RPBE//rev-vdW-DF2 gives the reaction HCOOH* → CHOH* + O* on Mo(110) precovered with 2.3 acac per nm² (1.75 nm² cell, acac: acetylacetonate) (remark: the layer has a lower arrangement that the search missed; any barrier to entering the layer is left out; the top lies below the separated reactants or products) an apparent activation energy relative to the gas-phase reactant of 0.11 eV. rev-vdW-DF2 predicts that (CH3)2NNH2* decomposition into N(CH3)2* and NH2* on the Ru(0001) surface carrying 2.5 acac groups per nm² (1.59 nm² cell, acac: acetylacetonate) (remark: this method missed its lab check on clean surfaces' barriers; any barrier to entering the layer is left out) has an apparent activation energy relative to the gas-phase reactant of -0.61 eV.